DFT results

Q: What does rev-vdW-DF2 give for the reaction Ir(C2H4)2(Cp)* + H* → Ir(C2H4)2* + CpH* on Ir(100) (remark: this method puts whole depositions too far uphill; a bond is so stretched that an adsorbate may be little more than its pieces)?
A: The reaction energy (each species adsorbed separately) is -3.41 eV.